Computed values

| Compound | Case | Functional | Remark | Result |
|---|---|---|---|---|
| a-SiO₂ with a surface OH coverage of 4.1 per nm² | tricarbonyl(1,3-cyclohexadiene)ruthenium adsorbed, 1.45 nm² supercell | r2SCAN+rVV10 | one patch of a glass that a learned potential made; the slab has a lower form | minimum O(molecule)–H(surface) distance 1.79 Å; net QTAIM (Bader) charge of the adsorbed species 0.03 e |
| amorphous Si₃N₄ film surface with NH₂ and NH site densities of 4.3 and 4.3 nm⁻², respectively | MoO2Cl2 adsorbed on a full inhibitor layer of acetylacetone (enol) (bound by Hacac + NH2* → C5H7O2* + NH3; 3.4 per nm²), less one molecule per cell,, 1.16 nm² supercell | r2SCAN+rVV10 | one patch of a glass that a learned potential made; the slab has a lower form | minimum O(molecule)–H(surface) distance 2.22 Å; closest approach of the molecule's Mo to any inhibitor O atom 2.17 Å; z(Mo, precursor) − z(top heavy atom, undisturbed layer) -0.5 Å; net QTAIM (Bader) charge of the adsorbed species -0.16 e |